RhNa3H6 in P21/c / r2SCAN / mass loss as H2 in the first decomposition step: 3.40 %
AlLiH4 in I41/a / r2SCAN / mass loss as H2 in the first decomposition step: 5.31 %
RuSrH3 in Pm-3m / r2SCAN / mass loss as H2 in the first decomposition step: 1.58 %